Computed values

compound & system & method & remark & E_seg vs. substitutional solute in bulk RuAl (E_seg < 0: segregation favored) [eV] \\
\hline
Ru-site Ti at the [1-10] symmetric tilt Σ3 (112) grain boundary in CsCl-type RuAl & Ru-site substitution at the site of greatest compression, GB area per solute 0.87 nm² & r2SCAN meta-GGA & not checked against measurements; the host has moments that may be an artifact & 0.05 \\
Si on the Al site at the coincidence interface between RuAl(110) and Ti-terminated TiN(111) & solute on an Al site 1.3 Å from the interface, one per 1.64 nm², 13:21 cell match, 11.3° rotation, TiN strain 1.7% and -1.2% & r2SCAN meta-GGA & not checked against measurements; an idealized interface, with no sites tried inside the TiN & 0.07 \\